Al8SbAs7 (#216), Fe_Al, ordered alloy, 16e site, 3 As + 1 Sb neighbours at a mean 2.49 Å by DD-RSH-CAM (remark: this method missed its lab check on levels) → E_ZPL (electron capture, initial charge 0) 1.02 eV, Franck-Condon shift dFC for capture of an electron by a center of charge 0 0.10 eV, emission peak energy for radiative electron capture in charge state 0 0.92 eV, FWHM at 300 K of the luminescence from electron capture by a centre of charge 0 0.17 eV
γ-InSe (R3m) with Cl on 3.12% of the Se sites (5.3×10²⁰ cm⁻³), bulk layered crystal, periodic array of neutral dopants, site beside 3 In (in its layer's upper half, along z), at the undoped r2SCAN+rVV10 lattice, no spin-orbit coupling by LAK on r2SCAN+rVV10 geometries (remark: the same calculation in HSE06 missed its lab check; the sampled k-points may miss some valleys) → absorption-edge upshift ΔE (undoped host + jellium, same electron concentration n) 0.749 eV, electron optical effective mass (undoped host, same electron concentration, jellium background) 0.352 m0, bare plasma energy of the jellium-doped host at the same electron density 1.44 eV
otherwise clean Si(111)-2×2 with adatoms, band of the Si-Cl stretch of Cl bonded to Si (mixed with the motion of the slab's own bonds; one mode per cell) at the reacting site before the step Cl* + H* → HCl(g) (at an adatom and the nearest rest atom (Si-Cl and Ge-H)), cell area 1.5 nm² by r2SCAN+rVV10 (remark: not checked against measurements) → per-cell infrared absorption intensity for light polarized normal to the surface 84 km/mol
t-phase (P42/nmc) Hf0.5Zr0.5O2 with Gd and Ti dopants on 6.25% and 3.12% of the cation sites and compensating vacancies on 1.56% of the O sublattice, 0 GPa, Zr15Hf14Gd2TiO63 quasirandom supercell, single configuration by r2SCAN (remark: the same calculation in r2SCAN+rVV10 missed its lab check) → average clamped static dielectric constant 47.0, lowest principal low-frequency permittivity at constant strain, electronic plus ionic 21.4, intermediate principal static κ at fixed strain 54.5, maximum principal value of the clamped static dielectric tensor (constant strain) 64.9
B3 aluminum phosphide, Bi_P by DD-RSH-CAM → nearest-neighbor Bi-Al distance (charge state +1) 2.62 Å, displacement of Bi from the lattice site in charge state +1 0.09 Å, nearest-neighbor Bi-Al distance (charge state 0) 2.58 Å, displacement of Bi from the lattice site in charge state 0 0.00 Å
monoclinic hafnium oxide (#14), Y_Hf–Sn_Hf pair, charge 0, spin 1/2, about C1 symmetry, nucleus: O with 1 Sn at 2.01 Å, 1 Hf at 2.10 Å, 1 O at 2.23 Å and 1 Y at 2.39 Å, 2.23 Å from the atom with the most spin by HSE06 → ¹⁷O Fermi contact term -41.9 MHz, ¹⁷O dipolar hyperfine coupling T (A∥ = a_iso + 2T) -58.2 MHz, eQV_zz/h at the ¹⁷O nucleus 6.48 MHz, nuclear quadrupole coupling asymmetry η 0.73, Voronoi spin population of the atom 0.357 electrons, integrated s spin density inside the atomic PAW sphere 0.008 electrons
bare (110) facet of GaP, etch step *PH + HF(g) → F (on 1 Ga) + *PH-H (HF splitting its H-F bond; once the site has reacted with 1 HF), 1.25 nm² surface cell by r2SCAN+rVV10 → bond length of the newly formed P–H bond in the product state 1.42 Å
added Ni atom in a-Al2SiO5, total charge +1, sample mean over the set of cells by PBEsol on r2SCAN geometries (remark: not checked against measurements; a learned potential made the glass) → activation barrier for moving 10 Å from the ground-state site 1.33 eV
bare monoclinic ZrO2(-111), reaction AlMe2(OiPr) → AlMe(OiPr)* + Me* (dissociative adsorption), 1.33 nm² cell by r2SCAN+rVV10 (remark: charges from the smooth valence density) → AIM charge of the reacting Zr atom in the transition structure 2.64 e, AIM charge of the reacting O atom in the transition structure -1.42 e, AIM charge of the reacting Al atom in the transition structure 2.41 e, AIM charge of the reacting C atom in the transition structure -0.62 e
clean Mo(110) + 4.8 Cl/nm², recoil ejection of MoCl2 from the surface, kick along the outward normal to the group MoCl2 as a whole with ligands that it shared with its neighbours, which has 10 Mo-Mo and 4 Cl-Mo bonds to the surface and whose Mo lies 1.82 Å below the highest atom, 0.84 nm² cell at 0 K by RPBE on r2SCAN geometries (remark: the same calculation in r2SCAN missed its lab check on differences between elements' cohesive energies) → rigid separation energy of neutral MoCl2 from the surface (no atoms relaxed) 8.81 eV
interstitial O in amorphous Ga-Zn oxide (Ga:Zn = 1:2), at a site where it rests at charge 0 as a peroxide ion, with O bonded to Zn at 1.97 Å, Ga at 2.21 Å, Zn at 2.24 Å, and O bonded to Zn at 1.93 Å, Zn at 2.00 Å, Fermi level at the conduction band minimum, against ½O2 by HSE06 (relaxed in HSE06) (remark: a learned potential made the glass; not checked against measurements, and a related check on crystals missed; one site in one model; includes a lasting rearrangement of the glass) → defect formation energy, q = -2 -2.10 eV
SiF3-NHSiF3 + H3PO4 reaction in water (Si–N bond breaking, silicon nitride cluster model), 3 additional explicit water molecules, 1 M etchant, associative pathway, not the lowest path found by r2SCAN-D4/SMD//B3LYP-D4 (remark: this method missed its lab check; ωB97M-V's Si-N barriers are far below those from measured etch rates) → Gibbs energy of activation at 25 °C taken as the largest increase from the reactants or any preceding minimum 39.0 kJ mol⁻¹
monoclinic gallium oxide, Se_O, threefold O site, two Ga_oct nearest neighbors, charge +2, off-center Se relaxation by r2SCAN + T-matrix (remark: not checked against measurements; the defect's scattering is probably a little low; a charged defect's resonance can depend on the cell's size) → minimum resonant phonon-scattering frequency, sharp or broad, from the phase shifts δ(ω) 2.2 THz
cuprite (cuprous oxide), N_O–Cl_O pair, charge 0, Cs symmetry, local vibrational mode: the 2nd highest of 2 found about its light atoms by RPBE at r2SCAN's lattice (remark: its lab check passed, but had no case like this; the structure may be metastable in r2SCAN; may lie within the host's longitudinal optical band) → harmonic vibrational frequency 675 1/cm
vacancy-compensated Gd-doped Pca2₁ HfO2, Gd on 6.25% of cation sites and vacancies on 1.56% of O sites, ε = +2% (biaxial), (111) film, Hf30Gd2O63 SQS supercell, uniform P reversal, oxygen moving across the cation planes via a Pbcm structure by r2SCAN+rVV10 → mean distance moved by the anions relative to the cations 0.751 Å, anion effective charge Z_eff averaged over its displacement -2.04 e
reaction (CH3)2NNH2* → N(CH3)2* + NH2* on Rh(111) precovered with 1.3 hfac per nm², 1.57 nm² cell, hfac: hexafluoroacetylacetonate by rev-vdW-DF2 (remark: this method missed its lab check on clean surfaces' barriers) → intrinsic activation energy of the surface step, from the adsorbed reactant 0.62 eV